{"formula": "KCdAs", "sg": "P-6m2", "xc": "r2SCAN+rVV10", "mass density [g/cm³]": 4.22, "energy above the convex hull of competing phases [meV atom⁻¹]": 54, "E_coh per atom [eV atom⁻¹]": 2.27}
{"formula": "CsRbPa2Se6", "sg": "P2_1/m", "xc": "r2SCAN", "volume per atom [Å³/atom]": 34.5}
{"formula": "Li5CuTe3", "sg": "Imm2", "xc": "r2SCAN", "volume per atom [Å³/atom]": 21.9}
{"formula": "SrHfN2", "sg": "P4/nmm", "xc": "r2SCAN", "mass density [g/cm³]": 7.33, "E_coh per atom [eV atom⁻¹]": 6.05}
{"formula": "CsMn4AsTe3", "sg": "Cmcm", "xc": "r2SCAN+rVV10", "E_form [eV atom⁻¹]": -0.69}
{"formula": "CrVMoO6", "sg": "Cmmm", "xc": "r2SCAN+U", "max. atomic moment [Bohr magnetons]": 2.38, "μ_0M_s [T]": 0.63, "FM stabilisation energy against the most favourable competing order [meV per magnetic atom]": 9}
{"formula": "Ba2AgH5", "sg": "P4/mmm", "xc": "HSE06", "magnetic moment [Bohr magnetons per atom]": 0.00}
{"formula": "ThUCd6", "sg": "P-6m2", "xc": "PBE", "E_form [eV atom⁻¹]": 0.05}
{"formula": "AlV2O4", "sg": "I4_1/amd", "xc": "r2SCAN+U", "E_form [eV atom⁻¹]": -2.77}
{"formula": "TlReO4", "sg": "I41/a", "xc": "DD-r2SCANH with spin-orbit coupling", "minimum direct energy gap less the fundamental gap with the dielectric-dependent hybrid DD-r²SCANH [eV]": 0.06}
{"formula": "melilite-type Na2LiBe2F7", "xc": "DD-r2SCANH", "calculated E_gap [eV]": 13.99}
{"formula": "Bi2Ni5O12", "sg": "C2/m", "xc": "r2SCAN+rVV10", "magnetic moment [Bohr magnetons per atom]": 0.00}